Computed values

| compound | space group | method | V/N [A^3/atom] |
|---|---|---|---|
| KNaNi$_{2}$O$_{4}$ | C2/m | r2SCAN+U | 10.8 |